First-principles data

Fr2PdBr6 (space group Fm-3m) / r²SCAN+rVV10 shifted to the HSE06 gap / n<sub>∞</sub>: 2.23 / high-frequency dielectric constant: 4.96 / index of refraction n for 589 nm light: 2.94 / lowest photon energy with direct absorption coefficient α<sub>dir</sub> ≥ 1 μm⁻¹: 2.11 eV / computed onset–gap separation (E<sub>onset</sub> − E<sub>gap</sub>): 0.50 eV / lowest photon energy with direct absorption coefficient α<sub>dir</sub> ≥ 10 μm⁻¹: 2.27 eV
BiCu<sub>2</sub>AlSe<sub>4</sub> (space group I-42m) / r²SCAN+rVV10 / electron effective mass in the ab plane: 0.50 m_0 / m<sub>e</sub>*[001]: 1.9 m_0